Calculated properties

r2SCAN with HSE06 band edges run on La2YRhO6 (P21/c), interstitial O, in the growth that favours it most (remark: further charges may be stable) finished: formation energy with Fermi level at valence band top (charge 0) = 1.99 eV, formation energy with Fermi level at valence band top (charge -1) = 3.53 eV, formation energy with Fermi level at valence band top (charge -2) = 4.93 eV
r2SCAN run on YGe1−xGax (x = 0.767) (Cmcm), random-alloy phase finished: mean sizes of spin moments in atomic spheres (Y) = 0.12 μB
r2SCAN+rVV10 run on CuSeO4·5H2O (P-1), (011) surface, ending in O (out of OH2) over 2 H (out of OH2) and H finished: surface energy = 0.3 J/m2
HSE06 run on Cd3SeS2 (Fdd2), interstitial H finished: transition level above valence band (+1/0) = 1.87 eV, transition level below conduction band (+1/0) = 0.02 eV
r2SCAN run on MgAu2F8 (P21/c), (001) face, terminated by F over F and Au finished: surface energy = 0.5 J/m2
r2SCAN+rVV10 run on Cs3CdCl5 (I4/mcm), (100) surface, ending in CsCl2 over CsCdCl finished: surface energy = 0.2 J/m2
HSE06 run on Ga8SbAs7 (F-43m), Cr on Ga's site, site 16e at 0.13 0.13 0.13 finished: transition level above valence band (0/-1) = 0.68 eV, transition level below conduction band (0/-1) = 0.23 eV
HSE06 run on BaZr0.7Si0.3(PO4)2 (C2/m), random-alloy phase finished: gaps to the conduction edge at other points (zone-boundary point k = (1, 0, 0)) = 6.19 eV, gaps to the conduction edge at other points (near k = (0.28, 0, −0.18)) = 6.21 eV, gaps to the conduction edge at other points (near k = (0.98, 0, −0.36)) = 6.28 eV
r2SCAN run on LaTiF7 (P21/c), (10-1) surface, ending in La over 2 F finished: filled surface states above valence top = 0.32 eV, tensile surface stress averaged over directions = 0.5 N/m
r2SCAN run on potassium barium phosphate (KBaPO4) (Pnma), (100) face, terminated by Ba over O finished: outer atoms move out from slab middle (Ba) = -0.17 Å
r2SCAN run on Ge5TeSe4 (C2/m), (31-2) surface, ending in Ge5TeSe4 over Ge5TeSe4 finished: tensile surface stress averaged over directions = -1.1 N/m
r2SCAN run on Ba4CaCu2O6(CO3) (Amm2), neutral oxygen monovacancy (V_O), Wyckoff position 2a at (0, 0, 0.53), O-rich limit (remark: Its Cu is formally divalent, but has no moment here. Opposed spins weren't tried, and may lie lower and have a far wider gap, so this state and its values may be false) finished: defect formation energy = 3.0 eV